crystal & space group & system & theory & remark & surface energy [J/m2] \\
\hline
(100) Ti$_2$TaNb$_8$ surface & #12 & 11.6 Å slab & BEEF-vdW & doubtful: it includes the strain energy of another functional's geometry & 2.3 \\
PbSn2Te3 & Immm & (100) surface, 11.2 Å film & DFT (LDA) & doubtful: it includes the strain energy of another functional's geometry & 0.4 \\
(100) CuBiS$_2$ surface & #43 & 7.6 Å slab & DFT-PBEsol & - & 0.2 \\
(11$\bar{2}$0) TlCrVI$_6$ surface & #149 & 14.2 Å slab & HISS & doubtful: it includes the strain energy of another functional's geometry & 0.2 \\